Simulation summary

1. Nb1 W1 in Pm-3m, no. 221: RPBE (remark: doubtful: it includes the strain energy of another functional's geometry) energy relative to the P21/m structure 22.65 meV/atom
2. Ti4VN5 in Immm: DFT-PBEsol volume 9.1 Å³/atom
3. RbKV2F8 in Pmmn: PBE+U largest spin moment on one atom 1.890 μB
4. high tridymite (silicon dioxide), -1% biaxial strain in the (11-20) plane: DFT-PBE computed band gap 5.34 eV; vs experiment: unstrained SiO2 (phase not stated): band gap 9.0 eV (indirect)
5. F7 Fe2 Rb3 in I4/mmm, no. 139: PBE+U formation energy -2.83 eV/atom
6. Bi1 Se4 V1 in Cm, no. 8, at 0.5 GPa: PBE+D3(BJ) lattice constant a 11.74 Å, lattice constant b 3.539 Å, lattice constant c 6.731 Å, density 6.985 g/cm³, mean distance to the nearest neighbour 2.549 Å, shortest distance from Bi to its first shell of neighbours 2.878 Å
7. CdZnF4 in I41/a: DFT-PBE density 5.326 g/cm³, mean distance to the nearest neighbour 2.025 Å, lattice constant a 5.325 Å, lattice constant c 11.16 Å, mean distance from the Cd site to its 8 nearest neighbours 2.375 Å
8. beta-TaNO in P2_1/c, no. 14, +2% uniaxial strain along [100]: DFT-PBE energy relative to the unstrained cell 4.133 meV/atom, uniaxial stress, positive in tension 6.257 GPa